Computed values

Compound & Space group & Method & Energy relative to the composition-weighted average of Cd2Hg2ZnS5 and Cd2Hg2ZnSe5 in their Cm forms [meV per atom] \\
\hline
ordered Cd0.4Hg0.4Zn0.2Se0.6S0.4 & Cm, No. 8 & PBEsol & 3.580 \\
ordered Cd0.4Hg0.4Zn0.2Se0.8S0.2 & Cm, No. 8 & PBEsol & 4.222 \\